## monoclinic O₂Zr (space group P2₁/c), Nb_Zr–V_O complex, charge 0, spin 1/2, on the O site with 4 Zr at a mean 2.21 Å, about C1 symmetry, nucleus: Zr with 7 O at 2.05 to 2.28 Å, 3.41 Å from the atom with the most spin
DD-PBE0 on HSE06 geometries results
remark: not checked against measurements
quadrupolar coupling constant of ⁹¹Zr: -23.5 MHz